First-principles data

formula  space group  case  method  remark  result
monoclinic AlIn₂ScN₄  P2/m  neutral Vac(In) (site 1 of 2), 32-atom cell, from the pure elements  SevenNet-0 (machine-learned potential)  -  formation energy 0.7 eV
tetragonal Ru₂CaC₂(100) slab  I4/mmm  5.7 Å film  TM  doubtful: it includes the strain energy of another functional's geometry  surface energy 1.8 J/m2
rhombohedral V₂CAs₂  R3̄m  nanosheet, 1 layer  vdW-DF-cx  doubtful: it includes the strain energy of another functional's geometry  formation energy -0.4 eV/atom
U2Co2In  P4/mbm  Zr substituting for U, 1 in 12  r2SCAN meta-GGA  -  substitution energy -1.2 eV
PtAg3Zn4  -  (110) film, about 8 Å thick, with In for the outermost Ag  DFT (PBEsol)  -  density of states within about 0.2 eV of the Fermi level 0.355 states/eV per atom
ScAuAg  -  (110) film, about 7 Å thick, with Cd for the outermost Ag  DFT (PBEsol)  -  mean distance to the nearest neighbour 2.831 Å; height between the outermost atoms 5.354 Å; distance from a replaced site to the nearest atom of the rest of the film 2.865 Å
tetragonal Al₄Cu₃PdLa₂  P4̄m2  Sn(Al) (site 1 of 3), 1 in 16  AM05  -  density of states within about 0.4 eV of the Fermi level 0.650 states/eV per atom
AlHf₂N MAX phase(112̄0) slab  -  7.9 Å film  r2SCAN meta-GGA  -  work function 3.3 eV